{"compound": "Al6PdSr(211) surface", "space_group": "P4/mmm", "method": "r2SCAN meta-GGA", "surface energy [J/m2]": 1.2}
{"compound": "K8LiAg7Bi8Cl40", "space_group": "C2", "system": "(210) surface", "method": "r2SCAN meta-GGA", "surface energy [J/m2]": 0.1}
{"compound": "In2Sc(010) surface", "space_group": "Cmmm", "method": "r2SCAN+rVV10", "surface energy [J/m2]": 1.1}
{"compound": "scheelite-type scandium orthovanadate(101) surface", "space_group": "I4_1/a", "method": "r2SCAN meta-GGA", "surface energy [J/m2]": 0.9}
{"compound": "dibismuth tetroxide(100) surface", "space_group": "C2/c", "method": "r2SCAN meta-GGA", "surface energy [J/m2]": 0.7}
{"compound": "Ga2Ir3La(10-11) surface", "space_group": "P6/mmm", "method": "r2SCAN meta-GGA", "surface energy [J/m2]": 1.7}
{"compound": "Al2ScB6(0001) surface", "space_group": "P6/mmm", "method": "r2SCAN+rVV10", "surface energy [J/m2]": 1.9}
{"compound": "Ga4SnS4", "space_group": "Pa-3", "system": "(100) surface", "method": "r2SCAN meta-GGA", "surface energy [J/m2]": 0.7}
{"compound": "Mg2GaAsN4", "space_group": "Pmn21", "system": "(110) surface", "method": "r2SCAN meta-GGA", "surface energy [J/m2]": 1.5}
{"compound": "monocalcium gallate(100) surface", "space_group": "Fd-3m", "method": "r2SCAN meta-GGA", "remark": "may be polar", "surface energy [J/m2]": 1.4}
{"compound": "Tb2Co2In", "space_group": "Cmmm", "system": "(041) surface", "method": "r2SCAN meta-GGA", "surface energy [J/m2]": 1.2}
{"compound": "LiBi", "space_group": "P4/mmm", "system": "(100) surface", "method": "r2SCAN meta-GGA", "surface energy [J/m2]": 0.4}
{"compound": "Al3BN4(11-1) surface", "space_group": "Cm", "method": "r2SCAN meta-GGA", "surface energy [J/m2]": 1.9}
{"compound": "potassium metatantalate(121) surface", "space_group": "Pnma", "method": "r2SCAN meta-GGA", "remark": "perhaps lowered by a distortion", "surface energy [J/m2]": 0.2}
{"compound": "Cu16TlB15Se32(101) surface", "space_group": "I-4", "method": "r2SCAN meta-GGA", "remark": "may be polar", "surface energy [J/m2]": 0.4}
{"compound": "Hf4Se", "space_group": "I-42d", "system": "(100) surface", "method": "r2SCAN meta-GGA", "surface energy [J/m2]": 1.9}
{"compound": "BeCaO2(11-21) surface", "space_group": "P3_121", "method": "r2SCAN meta-GGA", "surface energy [J/m2]": 1.4}
{"compound": "Ga6Ru5Mg(011) surface", "space_group": "Immm", "method": "r2SCAN meta-GGA", "surface energy [J/m2]": 1.7}
{"compound": "calcium tetraboride(111) surface", "space_group": "P4/mbm", "method": "r2SCAN meta-GGA", "surface energy [J/m2]": 1.9}
{"compound": "CdSn2As2", "space_group": "R-3m", "system": "(0001) surface", "method": "RPBE", "surface energy [J/m2]": 0.2}
{"compound": "IrTb16P15(100) surface", "space_group": "Im-3m", "method": "r2SCAN meta-GGA", "surface energy [J/m2]": 0.8}
{"compound": "WSn4Hg3Ag8Se16(100) surface", "space_group": "P1", "method": "r2SCAN+rVV10", "surface energy [J/m2]": 0.3}
{"compound": "Al3Fe8(10-14) surface", "space_group": "R-3m", "method": "r2SCAN meta-GGA", "surface energy [J/m2]": 2.2}
{"compound": "NaScS2", "space_group": "P63/mmc", "system": "(0001) surface", "method": "r2SCAN meta-GGA", "remark": "may be polar", "surface energy [J/m2]": 1.4}